Calculated properties

With r2SCAN ΔSCF on r2SCAN+rVV10 geometries, we obtain for a C atom (in a molecule with no bond to the surface; bonded to 3 H and O; one of 3 alike) of intact adsorbed Si(nPr)(OMe)3 on amorphous SiO2 with 4.1 OH groups/nm² (0.69 nm⁻² coverage) (remark: not checked against measurements; one small patch, and a learned potential made the glass; the surface is metastable, as it has a lower form) a core-level C 1s binding-energy shift (relative to C bonded to 3 H and O in gaseous Si(nPr)(OMe)3) of -0.16 eV, an initial-state part of the C 1s shift (relative to C bonded to 3 H and O in gaseous Si(nPr)(OMe)3) of 0.47 eV and a final-state (screening) part of the C 1s shift (relative to C bonded to 3 H and O in gaseous Si(nPr)(OMe)3) of -0.63 eV.